DFT results

When Mn3GeO4 (space group Pmn21) is calculated with r2SCAN+U, the average Bader volume per Mn atom is 12.2 Å^3, the average Bader volume per Ge atom is 17.2 Å^3 and the average Bader volume per O atom is 14.2 Å^3.
When Sc4Pd2Pt3 (space group C2/m) is calculated with r2SCAN, the average Bader volume per Sc atom is 10.2 Å^3, the average Bader volume per Pd atom is 20.8 Å^3 and the average Bader volume per Pt atom is 24.5 Å^3.
We ran r2SCAN on MnNiRuGe (space group F-43m) and found that its average Bader volume per Mn atom is 10.1 Å^3, its average Bader volume per Ni atom is 11.8 Å^3, its average Bader volume per Ru atom is 16.4 Å^3 and its average Bader volume per Ge atom is 13.4 Å^3.
We ran r2SCAN on Fe7GaAl4 (space group P-3m1) and found that its average Bader volume per Fe atom is 14.7 Å^3, its average Bader volume per Ga atom is 13.9 Å^3 and its average Bader volume per Al atom is 8.4 Å^3.
When In5Ga2Bi5 (space group C2/m) is calculated with r2SCAN+rVV10, the average Bader volume per In atom is 26.2 Å^3, the average Bader volume per Ga atom is 21.8 Å^3 and the average Bader volume per Bi atom is 33.5 Å^3.
When La4P2SeBr (space group P2/m) is calculated with r2SCAN+rVV10, the average Bader volume per La atom is 23.6 Å^3, the average Bader volume per P atom is 31.6 Å^3, the average Bader volume per Se atom is 34.8 Å^3 and the average Bader volume per Br atom is 32.4 Å^3.
When Mg3Ag4 (space group I4/mmm) is calculated with r2SCAN, the average Bader volume per Mg atom is 7.4 Å^3 and the average Bader volume per Ag atom is 26.4 Å^3.
We ran r2SCAN on Ta4Nb5Rh (space group P4/mmm) and found that its average Bader volume per Ta atom is 18.4 Å^3, its average Bader volume per Nb atom is 16.5 Å^3 and its average Bader volume per Rh atom is 19.6 Å^3.
When Ba7Pd(BO3)6 (space group R-3) is calculated with r2SCAN, the average Bader volume per Ba atom is 24.0 Å^3, the average Bader volume per Pd atom is 11.8 Å^3, the average Bader volume per B atom is 1.7 Å^3 and the average Bader volume per O atom is 15.6 Å^3.
We ran r2SCAN+rVV10 on Cs3BiF (space group P2_1/c) and found that its average Bader volume per Cs atom is 41.8 Å^3, its average Bader volume per Bi atom is 62.6 Å^3 and its average Bader volume per F atom is 19.0 Å^3.
We ran r2SCAN on titanium(IV) iodate (Ti(IO3)4) (space group P-1) and found that its average Bader volume per Ti atom is 6.9 Å^3, its average Bader volume per I atom is 16.6 Å^3 and its average Bader volume per O atom is 15.6 Å^3.
We ran r2SCAN on Sr2TcH6 (space group Fm-3m) and found that its average Bader volume per Sr atom is 18.6 Å^3, its average Bader volume per Tc atom is 17.3 Å^3 and its average Bader volume per H atom is 9.9 Å^3.